Simulation summary

As3BiCa8O2 [Amm2] by SevenNet-l3i5+D3(BJ) (machine-learned potential) → B_0 56 GPa
SrAuBi [P63mc], (11-20) surface, 4.8 Å film by HSEsol+SOC → calculated E_g 0.81 eV
Au2CuNi3Sn6 [P-31m], neutral antisite nickel on the gold sublattice, vs. pure elements, 36 atoms/cell by HSE06 (remark: doubtful: it includes the strain energy of another functional's geometry) → formation energy E_f -0.04 eV
F4SrZn [C2/c] by RS-DDH → calculated maximum gap around the Fermi energy 10.07 eV, calculated ε(lowest unoccupied) − ε(highest occupied) 10.07 eV
ordered Ti5Si0.5Ge0.5 [C2/m] by r2SCAN → near-Fermi-level density of states (DOS, window half-width ≈ 0.4 eV) 1.139 states/eV per atom, ΔE_mix vs. Cmmm Ti5Si and Cmmm Ti5Ge 0.886 meV/atom
CaClFeO2 [C2/m], neutral iron vacancy defect, vs. pure elements, 30 atoms/cell by PBEsol (remark: not the ground state) → formation energy E_f 1.76 eV
ordered In0.8Ga0.2P0.8As0.2(1 0 0) slab [I-4m2], d_slab = 6.2 Å by HISS+SOC (remark: doubtful: it includes the strain energy of another functional's geometry) → specific surface energy 0.81 J/m^2
InMg2N4P [Pmn21] by r2SCAN → average electron effective mass 0.30 m0
InGaPAs [Cm], Pb substituting for Ga (site 2 of 2), 12.5% Pb by r2SCAN → length of lattice vector a 13.64 angstrom, lattice constant b 4.139 angstrom, unit-cell parameter c 7.164 angstrom, average bond length at the dopant site (4 nearest neighbors) 2.765 angstrom, relative variation of the volume per atom 2.581 %
Ge2Mo3SiTi3 [P-62m] by LDA → near-Fermi-level density of states (DOS, window half-width ≈ 0.2 eV) 0.851 states/eV per atom
CoFe2Mn4Ni3Pd2 [I4mm] by r2SCAN → magnetization M 2.22 Bohr magnetons per atom
FeMnSi(10-10) slab [P-62m], d_slab = 10.9 Å by HSE06 → calculated E_g 0.00 eV